PBEsol+D3 predicts that a nanosheet of tin monoxide in #31 (thickness 1 layer) (remark: doubtful: it relaxed to a cell whose proportions differ from the given one's by over 8%) has an electron affinity χ of 3.07 eV. Experiment gives SnO (P4/nmm) an electron affinity of 3.8 eV (printed film about 4 nm thick, UPS).
PBE predicts that a (11-20)-oriented surface of ordered GaAs0.4Sb0.6 in #160 (film 8.5 angstroms in thickness) has an electron affinity χ of 3.96 eV.